DFT results

monoclinic vanadium sesquioxide by r2SCAN+U -> density 4.91 g/cm^3 [experimental value: V2O3 (karelianite, R-3c): density = 5.0216 g/cm³ (X-ray density)]
FeB₃ (space group P2₁/m, no. 11) by r²SCAN -> bulk elastic modulus 284 GPa